Calculated properties

## (112)-oriented BaPtSn$_3$ surface [I4mm, no. 107], terminated by Pt over BaSn$_2$ and, on the other side, terminated by Sn over BaSn$_2$
r2SCAN meta-GGA results
mean surface energy: 0.65 J/m²
mean tensile surface stress averaged over directions: 0.4 N/m

## Mg2ZnSeS2 [Cmc21], (010) surface, ending in Mg2ZnSeS2 over Mg2ZnSeS2, from the bulk band edges
HSE06 hybrid DFT results
ionization energy: 6.9 eV

## β-Ga$_2$O$_3$, nickel diffusing interstitially, +2 charge state, unpaired electrons: 2
RPA+ on r2SCAN's orbitals results
remark: this method missed its lab check
migration barrier (along [0 1 0]): 0.50 eV

## Ni2Ta9S6 [P-62m]
r2SCAN meta-GGA results
states at Fermi level with spin-orbit coupling: 0.34 per eV per atom
cohesive energy with spin-orbit coupling: 6.39 eV/atom

## Ge, carbon-oxygen pair (C$_\text{Ge}$–O$_\text{i}$)
HSE06 hybrid DFT results
net spin moment (charge 0): 0 μB

## TiGeSi [C2/c], (001) surface, ending in TiGeSi over TiGeSi
r2SCAN meta-GGA results
surface energy: 1.8 J/m²

## (10$\bar{2}$)-oriented Na$_3$GaS$_3$ surface [P2$_1$/c, no. 14], terminated by Na over Na and 2 S, from the bulk band edges
HSE06 hybrid DFT results
ionization energy: 5.1 eV

## Cu2BeSiSe4 [I-42m], (101) surface, ending in half a plane of Be over Se
r2SCAN meta-GGA results
outer atoms move out from slab middle (Be): -2.13 Å

## monoclinic double perovskite Sr$_2$CaMoO$_6$, fluorine on the oxygen site (F$_\text{O}$), 4e (0.36, 0.23, 0.05), under optimal growth conditions for forming this defect
r2SCAN with HSE06 band edges results
remark: further charges may be stable
formation energy with Fermi level at valence band top (charge +1): -3.03 eV
formation energy with Fermi level at valence band top (charge 0): 0.01 eV

## NdCrS$_3$ [Pnma, no. 62], neutral neodymium vacancy (V$_\text{Nd}$), Nd-rich
r2SCAN meta-GGA results
formation energy: 6.9 eV

## Li$_5$TlO$_4$ [P4$_2$/nmc, no. 137], dysprosium on the thallium site (Dy$_\text{Tl}$), in the growth limit that most favours this defect
r2SCAN with HSE06 band edges results
formation energy with Fermi level at valence band top (charge +2): 0.43 eV
formation energy with Fermi level at valence band top (charge +1): -0.36 eV
formation energy with Fermi level at valence band top (charge 0): 0.52 eV

## stannite-type Cu$_2$CdSiTe$_4$, nitrogen on the tellurium site (N$_\text{Te}$)
HSE06 hybrid DFT results
transition level above valence band (0/-1): 0.04 eV
transition level below conduction band (0/-1): 1.25 eV

## (010)-oriented C$_7$H$_8$BNO$_2$ surface [P2$_1$2$_1$2$_1$, no. 19], terminated by H (out of H$_2$N) over 2 H (out of H$_2$O), C (out of CH), C$_2$H (out of C$_3$H$_2$), O, CH (out of C$_3$H$_2$), H (out of CH), 2 C, B, H, O (out of H$_2$O), HN (out of H$_2$N) and C, from the bulk band edges
r2SCAN+rVV10 results
electron affinity: 2.2 eV

## La$_2$Cu$_2$O$_2$TeS [P4mm, no. 99], sulfur vacancy (V$_\text{S}$)
r2SCAN with HSE06 band edges results
remark: further charges may be stable
transition level above valence band (0/-2): 1.70 eV
transition level below conduction band (0/-2): 0.60 eV

## PtTiSe$_4$ [P2/m, no. 10]
r2SCAN+rVV10 results
computed band gap: 0.1 eV

## MgHgCd$_2$Se$_4$ [I$\bar{4}$2m, no. 121], fluorine on the selenium site (F$_\text{Se}$)
HSE06 hybrid DFT results
transition level above valence band (+1/0): 1.59 eV
transition level below conduction band (+1/0): 0.01 eV

## (101)-oriented Y$_3$Ir$_2$ surface [I4/mcm, no. 140], terminated by Y over Ir
r2SCAN meta-GGA results
work function: 3.2 eV

## Ca$_5$Ga$_2$As$_6$ [Pbam, no. 55], silicon on the arsenic site (Si$_\text{As}$), 4h site at (0.02, 0.41, 0.5)
r2SCAN with HSE06 band edges results
remark: further charges may be stable
transition level above valence band (0/-1): 0.47 eV
transition level below conduction band (0/-1): 0.23 eV

## Sr$_2$YTaO$_6$ [P2$_1$/c, no. 14], oxygen vacancy (V$_\text{O}$), at (0.18, 0.02, 0.27) on a 4e lattice site
r2SCAN with HSE06 band edges results
remark: further charges may be stable
unpaired electrons (charge +2): 0.00
unpaired electrons (charge +1): 1
unpaired electrons (charge 0): 0.00

## (10$\bar{1}$)-oriented C$_6$H$_{12}$CaMnO$_{12}$ surface [C2/c, no. 15], terminated by H (out of 3 H) over 2 H (out of 3 H) and C
r2SCAN+U+rVV10 results
cleavage energy: 25.9 meV/Å²
tensile surface stress averaged over directions: 0.2 N/m

## ZnInGaO$_4$ [R3m, no. 160], gold on the zinc site (Au$_\text{Zn}$)
HSE06 hybrid DFT results
zero phonon line (hole capture at charge 0): 1.94 eV
relaxation energy (hole capture at charge 0): 1.08 eV
mean phonon energy (hole capture at charge 0): 53 meV
classical barrier to nonradiative capture (hole capture at charge 0): 0.17 eV
emission peak if radiative (hole capture at charge 0): 0.86 eV
emission width at 300 K (hole capture at charge 0): 0.64 eV

## In4Sb3As [P-43m], (100) surface, ending in half a plane of Sb over 2 In
r2SCAN+rVV10 results
outer atoms move out from slab middle (Sb): 0.08 Å

## zinc-blende ZnS [F-43m], Ag on Zn's site next to a vacancy of S
HSE06 hybrid DFT results
remark: shallow levels aren't counted
highest stable charge: 1 e
lowest stable charge: -1 e

## (011)-oriented BaAgScSe$_2$S surface [Cmcm, no. 63], terminated by Ag over SeS
r2SCAN meta-GGA results
outer atoms move out from slab middle (Ag): -0.11 Å

## Cu$_3$SbSe$_3$ [Pnma, no. 62], tin on the antimony site (Sn$_\text{Sb}$), in the growth limit that most favours this defect
r2SCAN with HSE06 band edges results
formation energy with Fermi level at valence band top (charge 0): 1.07 eV
formation energy with Fermi level at valence band top (charge -1): 1.10 eV

## B4 Fe3 O12 Sm1(11-23) [R32], top layer half a layer of O, then half a layer of Fe, B, 2 O, half a layer of O, O, half a layer of B, Fe, 2 O, 2 O, B (out of BO) and 2 Fe, from the bulk band edges
r2SCAN+U results
remark: 4f levels left out
electron affinity: 4.5 eV

## CsH3P2O6 [P-1], (010) surface, ending in half a plane of H2O2 over Cs (out of CsH) and O, from the bulk band edges
r2SCAN meta-GGA results
electron affinity: -0.7 eV

## O3-NaTiS$_2$
r2SCAN meta-GGA results
formation energy: -1.6 eV per atom

## (121)-oriented orthorhombic perovskite ScAlO$_3$ surface, terminated by O over 2 O, O and O, from the bulk band edges
r2SCAN meta-GGA results
electron affinity: 2.4 eV

## Ba$_3$NbAsO$_8$ [R$\bar{3}$m, no. 166], random mixed crystal
HSE06 hybrid DFT results
computed band gap: 6.3 eV

## LaCuOS [P4/nmm, no. 129], oxygen-on-sulfur antisite defect (O$_\text{S}$)
r2SCAN with HSE06 band edges results
zero phonon line (hole capture at charge -2): 1.73 eV
relaxation energy (hole capture at charge -2): 0.54 eV
mean phonon energy (hole capture at charge -2): 33 meV
lower bound on the Huang Rhys factor (hole capture at charge -2): 16.5
classical barrier to nonradiative capture (hole capture at charge -2): 0.65 eV
emission peak if radiative (hole capture at charge -2): 1.18 eV

## zinc-blende GaN, gallium vacancy (V$_\text{Ga}$)
r2SCAN with HSE06 band edges results
unpaired electrons (charge +3): 0.00
unpaired electrons (charge +1): 0.00
unpaired electrons (charge 0): 3
unpaired electrons (charge -1): 2
unpaired electrons (charge -2): 1
unpaired electrons (charge -3): 0.00